Computed values

* bare Si0.5Ge0.5(100), with buckled dimers (p(2×2)), surface Si atom (bonded to Si and 2 Ge, and to N of the adsorbate; 0.5 Å below the adsorbate-free surface's top heavy atom) beside intact adsorbed trisilylamine, coverage 0.82 per nm²: HSE06 ΔSCF on r2SCAN+rVV10 geometries (remark: its lab check passed, but had no case like this; one random arrangement of the alloy; at best metastable, as a reacted form is lower) binding energy E_b of the silicon 2p3/2 level with respect to the vacuum level of the surface without adsorbates (calibrated to one measured line) 105.02 eV, XPS chemical shift of Si 2p3/2 from the substrate component 0.80 eV